Computed values

Crystal  Space group  System  Functional  Remark  Result  lab value
Fe3TlTe3  P6_3/m, #176  uniaxial strain ∥ [0001]: +0.8%  PBE  -  avg. transverse strain εT -0.205 %  -
NiTi austenite  -  -  LDA  -  density of electronic states g(E) within roughly 0.2 eV on either side of the Fermi level 1.348 states/eV per atom; average vF 3.545 10⁵ m/s  -
NiSc  Pm-3m, #221  (001) in-plane biaxial strain of +3%  MS2  -  average vF 5.756 10⁵ m/s  -
AgCuAl  I4mm, #107  -  PBE  -  average volume per atom 14.8 A^3/atom  -
MoNbSe4  P-6m2  +0.8% biaxial strain in the (0001) plane  LDA  -  density of electronic states g(E) within roughly 0.2 eV on either side of the Fermi level 0.478 states/eV per atom  -
ordered MoS1.5Se0.5  Imm2, #44  (001) in-plane biaxial strain of -1.5%  GFN1-xTB (tight binding)  doubtful: it relaxed to a cell whose proportions differ from the given one's by over 8%  average volume per atom 18.0 A^3/atom  -
MgCdZnO3  P2_1, #4  under biaxial strain of +3% in the (001) plane, other dimensions fixed  r2SCAN  -  electron effective mass 0.24 mₑ  -
B1 RbBr  -  -  HSE06+D4  -  calculated direct gap Eg,dir 5.330 eV  band gap = 7.4 eV (rocksalt)